At the r2SCAN meta-GGA level, near-interfacial V_O in an amorphous ZrO₂/Al₂O₃ bilayer, both layers amorphous (interface 1, depth 0.1 Å into a-Al₂O₃, CN(Al) = 2, CN(Zr) = 1) (remark: one site in one model; the glass itself may hold the carrier; includes a wider rearrangement of the stack; not converged with the cell's size; a lower structure may be missing; the same calculation in HSE06 missed its lab check) shows a thermodynamic charge-state transition energy (+2/0) measured from the valence band top of amorphous ZrO₂ of 3.32 eV. According to RPBE//rev-vdW-DF2, the reaction RhCp(CO)2* → RhCp(CO)* + CO* on Rh(111) precovered with 5.7 CO per nm² (periodic surface cell of 1.57 square nanometres) has an activation energy (E_a) relative to the adsorbed reactant state of 0.00 eV and an E_TS relative to the gas-phase reactant of -1.11 eV.